Simulation summary

- fluorinated wurtzite ZnO(10-10), with 11.9 F per nm², ligand transfer F* + CH3COCl → Cl* + CH3COF, which hands Cl to a top Zn atom (originally bonded to 4 F and 1 O), 1.34 nm² cell: RPBE//r²SCAN+rVV10 (remark: r2SCAN+rVV10 missed its lab check on barriers; a higher saddle may lie on the way; other bonds change too; the barrier may be largely the molecule's release from another site; the surface is metastable, as it has a lower form) activation barrier (from the adsorbed state) 1.16 eV
- the reaction 2 Ni(CH2CHCH2)2(g) + 13/2 [AlH(CH3)2]2(g) → Ni2Al3(s) + 4 Al(CH2CHCH2)(CH3)2(g) + 6 Al(CH3)3(g) + 13/2 H2(g): rev-vdW-DF2 (remark: this method missed its lab check, putting depositions too far uphill) electronic reaction energy -0.50 eV, reaction free energy with each gas at 1 bar (200 °C) -6.30 eV, reaction free energy with each gas at 1 bar (300 °C) -7.42 eV, reaction free energy with each gas at 1 bar (400 °C) -8.54 eV
- clean Si(111)-2×2, adatom reconstruction, reaction Si3H8(g) → SiH(SiH3)2* + H* (dissociative adsorption; SiH(SiH3)2 goes to the Si adatom and H to the Si rest atom) at an adatom and the nearest rest atom (bare Si and bare Si), 1.54 nm² surface cell: HSE06-D3(BJ)//r²SCAN+rVV10 (remark: its k-points omit Γ, so the gap may be too wide) calculated gap of the thin slab with its surface states (before the step) 1.11 eV, highest occupied level of the slab (before the step, relative to vacuum) -5.26 eV, lowest unoccupied level of the slab (before the step, relative to vacuum) -4.16 eV, calculated gap of the thin slab with its surface states (at the transition state) 0.88 eV, calculated gap of the thin slab with its surface states (with the products adsorbed) 1.00 eV
- gas-phase ion-pair formation e⁻ + NbPhCl4 → NbPhCl3⁺ + Cl⁻ + e⁻: B2GP-PLYP-D3(BJ)//ωB97X-D3(BJ) (remark: not checked against measurements) thermochemical threshold energy at 0 K 6.61 eV
- exchange reaction In(CH3)3(g) + BBr3(g) → In(CH3)2Br(g) + BBr2CH3(g): r²SCAN-D4//ωB97X-D3(BJ) (remark: not checked against measurements) reaction enthalpy at 298 K -133.9 kJ/mol
- one-third dissociated H2S monolayer on zinc-blende ZnS(110) (one molecule per surface Zn, fragments SH and H), band of the less bonded S-H stretch of hydrogen-bonded SH2 bonded to Zn (one mode per cell), 1.2 nm² supercell: GGA-PBEsol harmonic wavenumber 2221 cm-1
- amorphous ternary oxide containing indium and gallium in a mole ratio of 1 to 2, Ga atom (with a share of the trapped electrons; neighbours O at 1.89, 1.93 and 1.95 Å; nearest metal In at 2.71 Å; 1.59 Å from the defect) at an O vacancy (charge 0; the missing O was bonded to 1 In and 2 Ga; nearest metals Ga at 1.6 Å, In at 1.7 Å, Ga at 1.9 Å, Ga at 3.0 Å and Ga at 3.4 Å): HSE06 on r²SCAN geometries (remark: such values missed their lab check; a learned potential made the glass) quadrupole coupling C_Q of ⁷¹Ga 15.3 MHz, field-gradient asymmetry η 0.26
- P21/c Hf0.5Zr0.5O2 with N substituting on 3.12% of anion sites, charge-balanced by O vacancies at 1.56% site concentration, epitaxial constraint: polar phase (001), biaxial strain -2%, orientation of lowest energy for this phase, 1 SQS, Hf16Zr16O61N2: DFT-LDA (remark: not checked against measurements) mean static permittivity (at fixed strain) 17.6, static permittivity normal to the film (at fixed strain, with its long axis along the film's normal and its twofold axis in the film's plane) 15.4, mean optical permittivity 5.26, lowest principal static permittivity (at fixed strain) 15.1, middle principal static permittivity (at fixed strain) 18.5, highest principal static permittivity (at fixed strain) 19.1